Calculated properties

| compound | space group | functional | result |
|---|---|---|---|
| La₃BiO₂ | I4/mmm, tetragonal | r2SCAN | magnitude of e²qQ/h at the O site 0.677 MHz; highest zero-field quadrupole resonance frequency of the O nuclei 0.203 MHz |
| ZrNb₂Mn₃ | P4/mmm, tetragonal | r2SCAN | magnitude of e²qQ/h at the Nb site 22.5 MHz; highest zero-field quadrupole resonance frequency of the Nb nuclei 3.75 MHz |
| barium aluminum borate difluoride | P6̄2c, hexagonal | r2SCAN | magnitude of e²qQ/h at the Al site 5.48 MHz; highest zero-field quadrupole resonance frequency of the Al nuclei 1.65 MHz; electric field gradient Vzz at B 2.56 ×10²¹ V/m²; EFG asymmetry parameter η at the B site 0.00; magnitude of e²qQ/h at the B site 2.51 MHz; highest zero-field quadrupole resonance frequency of the B nuclei 1.26 MHz |
| SrCaAuZn | Amm2 | r2SCAN | magnitude of e²qQ/h at the Ca site 0.844 MHz; highest zero-field quadrupole resonance frequency of the Ca nuclei 0.177 MHz; electric field gradient Vzz at Zn -3.92 ×10²¹ V/m²; EFG asymmetry parameter η at the Zn site 0.54; magnitude of e²qQ/h at the Zn site 11.6 MHz; highest zero-field quadrupole resonance frequency of the Zn nuclei 3.30 MHz |
| TlSnVCl₆ | P312, trigonal | r2SCAN+U+rVV10 | magnitude of e²qQ/h at the V site 8.61 MHz; highest zero-field quadrupole resonance frequency of the V nuclei 1.84 MHz; electric field gradient Vzz at Cl -8.30 ×10²¹ V/m²; EFG asymmetry parameter η at the Cl site 0.63; magnitude of e²qQ/h at the Cl site 16.4 MHz; highest zero-field quadrupole resonance frequency of the Cl nuclei 8.71 MHz |
| SrZrRh2 | P4/mmm | r2SCAN | magnitude of e²qQ/h at the Zr site 5.52 MHz; highest zero-field quadrupole resonance frequency of the Zr nuclei 1.66 MHz; electric field gradient Vzz at Rh -0.64 ×10²¹ V/m²; EFG asymmetry parameter η at the Rh site 0.00 |
| MgZnSe2 | I-42d | r2SCAN+rVV10 | magnitude of e²qQ/h at the Zn site 0.925 MHz; highest zero-field quadrupole resonance frequency of the Zn nuclei 0.278 MHz; electric field gradient Vzz at Se -7.72 ×10²¹ V/m²; EFG asymmetry parameter η at the Se site 0.98 |
| Fe₂SnBr₆Cl₂ | P3̄, trigonal | r2SCAN+U+rVV10 | magnitude of e²qQ/h at the Br site 173 MHz; highest zero-field quadrupole resonance frequency of the Br nuclei 92.8 MHz; electric field gradient Vzz at Cl 9.57 ×10²¹ V/m²; EFG asymmetry parameter η at the Cl site 0.00; magnitude of e²qQ/h at the Cl site 18.9 MHz; highest zero-field quadrupole resonance frequency of the Cl nuclei 9.45 MHz |